Calculated properties

lutetium orthoarsenate (#141) / r2SCAN / elastic modulus C44: 75.33 GPa / largest normal-mode wavenumber at the simulation cell's Brillouin-zone center: 903.1 cm^-1 / polycrystalline Poisson's ratio ν (Hill average): 0.304 / aggregate compressional wave velocity VP: 6.012 km s⁻¹ / aggregate shear-wave velocity VS: 3.192 km s⁻¹ / elastic Debye temperature θD: 455.4 K
S₂TeZn₃ (#156) / PET-OMat-S+D3(BJ) (machine-learned potential) / elastic modulus C44: 21.80 GPa / polycrystalline Poisson's ratio ν (Hill average): 0.309 / aggregate compressional wave velocity VP: 4.516 km s⁻¹ / aggregate shear-wave velocity VS: 2.374 km s⁻¹ / elastic Debye temperature θD: 281.2 K
CuGaHg₂Se₄ (#82) / SevenNet-l3i5 (machine-learned potential) / elastic modulus C44: 23.01 GPa / polycrystalline Poisson's ratio ν (Hill average): 0.350 / aggregate compressional wave velocity VP: 3.292 km s⁻¹ / aggregate shear-wave velocity VS: 1.579 km s⁻¹ / elastic Debye temperature θD: 177.4 K
RbCs2OCl (P4/mbm) / MACE-MPA-0+D3(BJ) (machine-learned potential) / elastic modulus C44: 9.08 GPa / largest normal-mode wavenumber at the simulation cell's Brillouin-zone center: 247.1 cm^-1 / polycrystalline Poisson's ratio ν (Hill average): 0.308 / aggregate compressional wave velocity VP: 2.788 km s⁻¹ / aggregate shear-wave velocity VS: 1.469 km s⁻¹ / elastic Debye temperature θD: 149.9 K